Calculated properties

Compound; System; Method; Remark; Oxygen-17 quadrupolar coupling C_Q [MHz]; Electric field gradient asymmetry parameter
amorphous InGaZnO4 of low density (5.24 g/cm³); "O atom (neighbours Ga at 1.86 Å (which has 3 O), Zn at 1.87 Å (4 O), In at 2.06 Å (6 O); 2.84 Å from the defect) at an O vacancy (charge 0; the missing O was bonded to 1 In, 1 Ga and 1 Zn; nearest metals Ga at 1.4 Å, Zn at 1.8 Å, In at 2.2 Å, Zn at 3.0 Å and In at 3.5 Å)"; HSE06 on r2SCAN geometries; "such values missed their lab check; a learned potential made the glass"; 5.56; 0.43